Calculations on orthorhombic CsRb2CuCl5 (Ibam) with r²SCAN+rVV10 yield a net spin moment of 0.11 μ_B/atom.

With r²SCAN, we obtain for Ca6Tc2N6H (R-3) a net spin moment of 0.04 μ_B/atom.